DFT results

Crystal & Symmetry & System & Method & Remark & Result & experiment \\
\hline
W4Mo3 & I4/mmm & (110) surface, 4.4 Å film & DFT-PBEsol & doubtful & near-Fermi-level density of states (DOS, window half-width ≈ 0.2 eV) 0.897 states/eV per atom & - \\
Na$_{2}$K$_{2}$OICl & No. 107 & - & MACE-MPA-0 (machine-learned potential) & - & excess enthalpy over a mechanical mixture of I4/mmm K$_{2}$Na$_{2}$OI$_{2}$ and I4/mmm K$_{2}$Na$_{2}$OCl$_{2}$ 7.810 meV atom⁻¹ & - \\
TiSi & Cmmm & (010) surface, 10.5 Å film & WC & - & near-Fermi-level density of states (DOS, window half-width ≈ 0.2 eV) 0.744 states/eV per atom & - \\
Hf1 O6 Sn1 Zn2 & R3 & - & MACE-MPA-0 (machine-learned potential) & - & formation energy -2.24 eV per atom & - \\
In$_{3}$PAs$_{2}$ & No. 156 & (11$\bar{2}$0) facet, 8.6 Å thick & DFT-PBE & - & electron affinity χ 4.09 eV & - \\
La3TiO6 & P-62m & - & WC & - & net magnetic moment μ 0.07 Bohr magnetons per atom & - \\
Hf2N2S & P63/mmc & (11-20) surface, 7.1 Å film & revPBE & doubtful: it includes the strain energy of another functional's geometry & surface energy 1.28 J m⁻² & - \\
hafnium titanate (HfTiO$_{4}$) & No. 119 & - & hybrid DFT (HSE06) & - & calculated E$_{g}$ (direct) 4.103 eV & - \\
PtPdGeSi & No. 31 & (100) facet, 3.6 Å thick & rev-vdW-DF2 & - & near-Fermi-level density of states (DOS, window half-width ≈ 0.2 eV) 0.564 states/eV per atom & - \\
auricupride (Cu$_{3}$Au) & - & (111) facet, 10.9 Å thick & PBE+D3(BJ) & doubtful: it includes the strain energy of another functional's geometry & surface energy 1.89 J m⁻² & - \\
TaVS$_{4}$ & No. 65 & - & DFT-PBEsol & - & near-Fermi-level density of states (DOS, window half-width ≈ 0.4 eV) 0.634 states/eV per atom; spin polarization around the Fermi energy 14.25 %; largest on-site spin moment 0.400 μB & - \\
Cd4SnSiO8 & F-43m & - & DFT-PBEsol & - & CBM effective mass 0.19 m0 & - \\
GeSiO$_{4}$ & No. 65 & (010) facet, 12.3 Å thick & PBE+D3 & - & ionization potential (IP) 7.74 eV & - \\
CuAuInSb & No. 156 & (11$\bar{2}$0) facet, 6.5 Å thick & DFT-PBE & - & near-Fermi-level density of states (DOS, window half-width ≈ 0.2 eV) 0.550 states/eV per atom & - \\
InAlPAs & R3m & (11-20) surface, 10.2 Å film & DFT (LDA) & doubtful: it includes the strain energy of another functional's geometry & surface energy 0.79 J m⁻² & - \\
ZrSSe & No. 156 & isolated sheet, 3-layer slab & rev-vdW-DF2 & doubtful & electron affinity χ 5.39 eV & - \\
SnHfO$_{4}$ & No. 141 & (101) facet, 9.7 Å thick & MACE-MPA-0+D3(BJ) (machine-learned potential) & - & surface energy 1.10 J m⁻² & - \\
nickel (Ni) & - & (111) facet, 9.9 Å thick & PET-OMat-S (machine-learned potential) & - & surface energy 2.05 J m⁻² & Ni (Fm-3m): mean surface energy = 2.3 J/m² \\
WNbS$_{3}$Se & - & isolated sheet & DFT (r2SCAN) & - & near-Fermi-level density of states (DOS, window half-width ≈ 0.4 eV) 0.398 states/eV per atom & - \\
InScN$_{2}$ & No. 12 & (100) facet, 13.7 Å thick & DFT-PBEsol & - & electron affinity χ 2.71 eV & - \\
Al$_{3}$Cu$_{2}$Ni$_{2}$ & No. 12 & - & EAM (force field) & - & G$_{H}$ 24.89 GPa; VRH Young's modulus 67.83 GPa & - \\
InBi$_{2}$SbTe$_{6}$ & - & neutral Sb$_{Bi}$ center (site 1 of 2) in a sheet, periodic cell with 20 atoms & HSE06@PBE & doubtful & electron affinity χ 4.75 eV & - \\
Ga$_{2}$TlLa$_{3}$Mg$_{3}$ & No. 143 & neutral Vac$_{Ga}$ center (next to 3 La and 6 Mg), periodic cell with 27 atoms & DFT-PBE & - & mean radial shift ⟨Δr⟩ of the defect's first neighbours (negative if inward) -0.022 Å; largest displacement magnitude among host-lattice atoms 0.059 Å & - \\
Ti$_{2}$SO & No. 44 & (010) facet, 12.2 Å thick & SevenNet-0 (machine-learned potential) & - & surface energy 0.59 J m⁻² & - \\